Within B3LYP, CaCu3Ge4O12 in Im-3 is found to have a calculated electronic band gap of 3.70 eV.
Within r2SCAN, the (001) surface of CoNi2Se4 in C2/m (5.3 Å film) is found to have a workfunction of 5.35 eV.
SnGePbSi5 in Cm was studied in r2SCAN, where its DOS near E_F (about ±0.4 eV) equals 0.057 states/eV per atom.
A neutral Ag-site vacancy (V_Ag) in HfRh2Ag in P4/mmm (supercell of 32 atoms) was studied in HSE06, where its DOS near E_F (about ±0.4 eV) equals 0.612 states/eV per atom.